{"formula": "anatase TiO2 co-doped with 1 Al and 1 V on Ti sites per 16 formula units", "case": "lowest-energy configuration found, relaxed to zero stress, space group P1, parent anatase axes with a ≤ b, single domain at 0 K and constant strain", "xc": "r2SCAN+rVV10 with PBEsol's Born charges and ε∞", "remark": "this method missed its lab check; the cell is polar, so this may be a frozen ferroelectric's response", "lowest principal value of the static dielectric constant κ": 27.7, "middle eigenvalue of the static dielectric tensor": 47.8, "maximum static dielectric eigenvalue ε_max": 53.3}
{"formula": "TiO2:In,Cl (rutile, 2 In_Ti + 2 Cl_O in 8 f.u.)", "case": "lowest arrangement found, stress-free, space group Imma, the ideal rutile cell's axes a ≤ b, single domain at 0 K and fixed strain", "xc": "DFT (LDA)", "remark": "the same calculation in r2SCAN+rVV10 missed its lab check; undoped rutile TiO2 comes out much too soft", "lowest principal value of the static dielectric constant κ": 29.7, "middle eigenvalue of the static dielectric tensor": 32.3, "maximum static dielectric eigenvalue ε_max": 183}
{"formula": "rutile-structured TiO2 with 2 aluminum substituted for titanium and 1 missing oxygen atom per 8 formula units", "case": "lowest-energy configuration found, (100) film under -1% biaxial strain, space group P1, ideal rutile axes, single domain, 0 K, constant strain", "xc": "DFT (LDA)", "remark": "the same calculation in r2SCAN+rVV10 missed its lab check; undoped rutile TiO2 comes out much too soft", "lowest principal value of the static dielectric constant κ": 26.9, "middle eigenvalue of the static dielectric tensor": 36.8, "maximum static dielectric eigenvalue ε_max": 60.0}
{"formula": "perovskite compound SrTiO3", "case": "(111) film clamped to the lattice of SrMoO3, space group Cc, pseudocubic axes a ≤ b ≤ c, single domain at 0 K and fixed strain", "xc": "DFT-PBEsol", "remark": "the same calculation in r2SCAN+rVV10 missed its lab check; functionals disagree over twofold along one direction; functionals give different space groups; the cell is polar, so this may be a frozen ferroelectric's response; omits the quantum motion that keeps real SrTiO3 non-polar", "lowest principal value of the static dielectric constant κ": 90.6, "middle eigenvalue of the static dielectric tensor": 125, "maximum static dielectric eigenvalue ε_max": 309}
{"formula": "Ruddlesden-Popper form of Sr5Ti4O13", "case": "stress-free, space group Ccce, the ideal Ruddlesden-Popper cell's axes a ≤ b, single domain at 0 K and fixed strain", "xc": "DFT (LDA)", "remark": "the same calculation in r2SCAN+rVV10 missed its lab check; functionals disagree over twofold along one direction; functionals disagree on whether it's polar; the soft mode is very sensitive to the pseudopotentials", "lowest principal value of the static dielectric constant κ": 44.3, "middle eigenvalue of the static dielectric tensor": 278, "maximum static dielectric eigenvalue ε_max": 298}
{"formula": "Ruddlesden-Popper Sr4Ti3O10", "case": "(001) film clamped to the lattice of SrRuO3, space group Cmc21, the ideal Ruddlesden-Popper cell's axes a ≤ b, single domain at 0 K and fixed strain", "xc": "DFT-PBEsol", "remark": "the same calculation in r2SCAN+rVV10 missed its lab check; functionals disagree on whether it's polar; the cell is polar, so this may be a frozen ferroelectric's response; its symmetry isn't settled", "lowest principal value of the static dielectric constant κ": 38.4, "middle eigenvalue of the static dielectric tensor": 2090, "lower bound on the highest principal static permittivity": 1800}
{"formula": "a (111) superlattice of perovskite SrTiO3 and SrZrO3", "case": "1 and 1 cation planes in turn, stress-free, space group P21/c, pseudocubic axes a ≤ b ≤ c, single domain at 0 K and fixed strain", "xc": "r2SCAN+rVV10 with PBEsol's Born charges and ε∞", "remark": "this method missed its lab check; omits the quantum motion that keeps real SrTiO3 non-polar", "lowest principal value of the static dielectric constant κ": 58.7, "middle eigenvalue of the static dielectric tensor": 67.1, "maximum static dielectric eigenvalue ε_max": 75.4}
{"formula": "TiO2 (rutile phase, 8-f.u. supercell, 4 Ti replaced with Te)", "case": "one quasi-random cell, stress-free, space group P1, the ideal rutile cell's axes a ≤ b, single domain at 0 K and fixed strain", "xc": "r2SCAN+rVV10 with PBEsol's Born charges and ε∞", "remark": "this method missed its lab check; functionals give different forms of the rutile cell; the cell is polar, so this may be a frozen ferroelectric's response; undoped rutile TiO2 comes out much too soft", "lowest principal value of the static dielectric constant κ": 29.7, "middle eigenvalue of the static dielectric tensor": 40.0, "maximum static dielectric eigenvalue ε_max": 40.5}